DFT results

r²SCAN predicts that the complex of substitutional Pt_Ni with off-centre C_Ni in NiSi (#62) (MnP type structure, 96-site supercell, 3.37 Å apart, on lattice sites 2.69 Å apart, sharing 1 host neighbour, C beside 4 Si and 1 Ni) has an excess relaxation volume of the pair over the two separated defects combined of 0.5 Å³, a maximum host-atom displacement of 0.57 Å, a Bader charge on Pt of -1.77 e, a shortest platinum-silicon distance of 2.38 Å, a distance of the platinum atom from its nominal lattice position of 0.13 Å and a Bader charge on C of -2.55 e.

r²SCAN predicts that the C_i-H_i defect pair in Mo (#229) (108-site supercell, 2.05 Å apart, sharing 3 host neighbours, C beside 6 Mo, H beside 4 Mo) has an excess relaxation volume of the pair over the two separated defects combined of -0.2 Å³, a maximum host-atom displacement of 0.39 Å, a Bader charge on C of -1.45 e, a shortest carbon-molybdenum distance of 1.95 Å, a Bader charge on H of -0.47 e and a shortest hydrogen-molybdenum distance of 1.75 Å.

r²SCAN gives the B_i-C_i defect pair in Ru (#194) (96-site supercell, 1.78 Å apart, sharing 3 host neighbours, B beside 6 Ru, C beside 6 Ru) an excess relaxation volume of the pair over the two separated defects combined of -0.8 Å³, a maximum host-atom displacement of 0.26 Å, a Bader charge on B of 0.16 e, a shortest boron-ruthenium distance of 2.04 Å, a Bader charge on C of -0.93 e and a shortest carbon-ruthenium distance of 2.02 Å.